Simulation summary

molybdenite (MoS2) (P63/mmc), Ga at the Mo position by HSE06 => distance from the Ga atom to its nearest neighbour, S (charge 0) 2.43 Å, displacement of the Ga atom from the lattice site (charge 0) 0.04 Å, distance from the Ga atom to its nearest neighbour, S (charge -2) 2.40 Å, displacement of the Ga atom from the lattice site (charge -2) 0.04 Å